Simulation summary

With GGA-PBEsol, we obtain for CoSiGe (space group F-43m) a volume of 13.5 Å³ per atom.
Calculations on Cs6AlSb3 (space group P21/m) with r²SCAN yield a computed widest gap near the Fermi level of 0.972 eV and a computed gap between filled and empty levels of 0.972 eV.
With HISS, we obtain for a neutral vacant zirconium site (VZr) (site 3 of 3) in TiZr₃SeTe₇ (space group P3m1) (36-atom cell) a density of states within about 0.4 eV of the Fermi level of 0.196 states/eV per atom.
Calculations on PtLa₂Ba(112̄0) (space group R3̄m) (10.6 Å film) with HSE06 (remark: doubtful: it includes the strain energy of another functional's geometry) yield a surface energy of 0.65 J/m².
With GGA-PBEsol, we obtain for manganese substituting for copper (MnCu) in wurtz-stannite Cu₂MgSiS₄ (1 in 8) a net spin moment of the cell of 4 μB and a largest spin moment on one atom of 3.320 μB.
With PET-OMat-S (machine-learned potential), we obtain for Ca3ScNBiSb (space group C2/c) a formation energy of -1.11 eV per atom.
Calculations on Co3Sn4 (space group R-3m) with HSE06 yield a density of states within about 0.2 eV of the Fermi level of 0.380 states/eV per atom.
With HSE06, we obtain for WSi₃O₈ (space group Immm) (remark: doubtful: it includes the strain energy of another functional's geometry) an energy of mixing from SiO2 and WO2 in the P42/mnm structure of 177.0 meV/atom.
With r²SCAN, we obtain for Ga₅NiPdSr(100) (space group Imm2) (10.0 Å film) a work function of 4.08 eV.
With AM05, we obtain for a neutral vacant germanium site (VGe) (next to 2 Ge, 2 Ir and 4 Ni) in NiIrGe₂ (space group Pmc2₁) (32-atom cell, from the pure elements) (remark: doubtful: it includes the strain energy of another functional's geometry) a formation energy of 3.14 eV.
With GGA-PBEsol, we obtain for a neutral vacant terbium site (VTb) in CuTbAs₂ (space group P4/nmm) (32-atom cell) a density of states within about 0.4 eV of the Fermi level of 1.675 states/eV per atom, a spin polarisation near the Fermi level of -78.39 %, a net spin moment of the cell of 41.98 μB and a largest spin moment on one atom of 5.942 μB.
Calculations on a (110) film of MoIr (about 10 Å thick ({100} on the underlying cubic axes), with Co for the outermost Ir) with vdW-DF yield a density of states within about 0.2 eV of the Fermi level of 1.093 states/eV per atom and a spin polarisation near the Fermi level of -16.80 %.
With r²SCAN, we obtain for tungsten substituting for scandium (WSc) in Sc₄C₃ (space group I4̄3d) (1 in 16) a reflectance at 589 nm of 43.59 %, a refractive index at 193 nm of 2.090 and an extinction coefficient at 193 nm of 1.893.
With vdW-DF3-opt1, we obtain for Al₄Ag₅(110) (space group I4/mmm) (12.3 Å film) a work function of 4.63 eV.
With HISS, we obtain for ZnAu₄(101̄1) (space group R3̄m) (5.0 Å film) a computed band gap of 0.00 eV.
With LDA, we obtain for Al₂Sc(101̄0) (space group P6₃/mmc) (4.6 Å film) (remark: doubtful: it includes the strain energy of another functional's geometry) a surface energy of 1.47 J/m².
Calculations on MoNaO₃F (space group P2₁/m) with GGA-PBEsol yield a volume of 13.6 Å³ per atom.
Calculations on a neutral vacant selenium site (VSe) (site 1 of 3) in ordered MoSe₁.₅Te₀.₅ (space group Pm) (24-atom cell, from the pure elements) with LDA (remark: doubtful: it includes the strain energy of another functional's geometry) yield a formation energy of 3.38 eV.
Calculations on a neutral vacant tin site (VSn) (9-fold site) in Sn₅Ni₅Ta₄ (space group I4̄) (28-atom cell) with r²SCAN yield a mean outward shift of the defect site's first shell of neighbours of -0.051 Å and a largest shift of a host atom of 0.152 Å.
With r²SCAN, we obtain for Ag₂Pd(001) (space group Pnma) (9.1 Å film) a surface energy of 1.15 J/m².
With r²SCAN, we obtain for Cd3Hg2ZnSbSe5 (space group Cm) (far pair) a lattice constant a of 14.86 Å, a lattice constant b of 8.532 Å, a lattice constant c of 13.11 Å and a shortest distance between the two Sb atoms of 5.993 Å.
Calculations on cesium substituting for barium (CsBa) in AgYBaTe₃ (space group Cmcm) (1 in 6) with PET-MAD-S 1.6 (machine-learned potential) yield a substitution energy of 2.04 eV.
With mBEEF, we obtain for a nanosheet of TiZrS₂Se₂ (space group P2/m) (1 layer) an ionization energy of 6.06 eV.
With PBEsol+U+SOC, we obtain for Ca2SnO4 (space group Pbam) a computed widest gap near the Fermi level of 2.866 eV and a computed gap between filled and empty levels of 2.866 eV. In experiments on it, the band gap is 5.05 eV.
Calculations on a sheet of FeRhSe2 (space group P-4m2) (3 layers) with PBEsol+DMFT yield a largest lasting moment of a d shell in the paramagnet of 0.477 μB, a largest instantaneous moment of a d shell of 1.963 μB and a mass enhancement of the quasiparticles of 1.402.
With HSE06, we obtain for carbon substituting for nitrogen (CN) in LaN₂ (space group I4/mmm) (2.5% C) (remark: doubtful: the cells may differ in a second way, such as a distortion that only some of them made, so their differences needn't come from the stated change) a density of states within about 0.4 eV of the Fermi level of 0.350 states/eV per atom.
With GGA-PBEsol, we obtain for antimony substituting for tellurium (SbTe) (site 1 of 3) in SnPb₃SeTe₃ (space group R3m) (1 in 12) a computed gap between filled and empty levels of 0.000 eV.
Calculations on SnInLa₄Ge₄ (space group P4/m) with MS2 yield a computed band gap of 0.00 eV.
With PET-OMat-S (machine-learned potential), we obtain for Ga₃Pd₂Y₃Ge (space group P6̄2m) a volume of 20.3 Å³ per atom.
With LC-ωPBE, we obtain for chalcopyrite copper indium sulfide (space group I4̄2d) a computed widest gap near the Fermi level of 5.990 eV and a computed gap between filled and empty levels of 5.990 eV. In experiments on CuInS2 (I-42d), the band gap is 1.5 eV (chalcopyrite).
Calculations on antimony substituting for germanium (SbGe) (site 3 of 3) in AgPt₃La₂Ge₄ (space group C222) (1 in 12) with HSE06 yield a substitution energy of -0.38 eV.
Calculations on Ga₃FeLa₃Ge₂ (space group P6̄2m) with GGA-PBEsol yield a lowest optical phonon at the zone centre (negative if imaginary) of 73.74 cm⁻¹.